Simulation summary

* hexagonal TmCo3B2(11-20) slab (space group #191), TmCoB2-terminated, with 2 Co beneath and, on the other side, terminated by 2 Co, with TmCoB2 beneath: r2SCAN mean surface energy 2.90 J/m², mean tensile surface stress averaged over directions -1.9 N/m
* hexagonal Ga2S3 (space group P61), (10-10) surface, ending in Ga over Ga3S6, from the bulk band edges: r2SCAN ionization energy 6.1 eV
* zinc-blende InP (space group F-43m), P on In's site next to P on In's site: r2SCAN transition level above valence band (+2/0) 0.87 eV, transition level above valence band (0/-2) 1.04 eV
* tetragonal Mg2SnSiP4(101) slab (space group #82), terminated by a half-occupied layer of P, with Mg beneath, from the bulk band edges: HSE06 electron affinity 3.2 eV
* monoclinic SrHfV2O8(11-2) slab (space group #12), O-terminated, with O beneath: r2SCAN surface energy 0.6 J/m²
* BaP2O6 (space group P21/c), neutral Ba vacancy, Ba-rich: r2SCAN unrelaxed formation energy 13.41 eV, change of net moment 2 μB
* titanite-type CaAlTaO5, Al_Ca: r2SCAN with HSE06 band edges transition level above valence band (+1/0) 4.54 eV, transition level below conduction band (+1/0) 1.01 eV, transition level above valence band (0/-1) 4.57 eV, transition level below conduction band (0/-1) 0.98 eV
* epsilon-MoO3, Nb_Mo: r2SCAN+rVV10 with HSE06 band edges unpaired electrons (charge +2) 1, unpaired electrons (charge +1) 0.00, unpaired electrons (charge -1) 0.00
* triclinic Ba(AsF6)2(001) slab (space group #1), F-terminated, with F and F beneath, from the bulk band edges: r2SCAN+rVV10 ionization energy 11.2 eV
* zincblende MgSe (space group #216), Br_Se: HSE06 transition level above valence band (+1/0) 3.60 eV, transition level below conduction band (+1/0) 0.07 eV
* Ca4Bi1.467Sb0.533O (space group I4/mmm), random alloy: r2SCAN+rVV10 mean nearest neighbour distances (Ca–Bi) 3.31 Å, mean nearest neighbour distances (Ca–Sb) 3.28 Å
* AlN, Sn_Al: HSE06 transition level above valence band (+1/-1) 4.52 eV, transition level below conduction band (+1/-1) 1.08 eV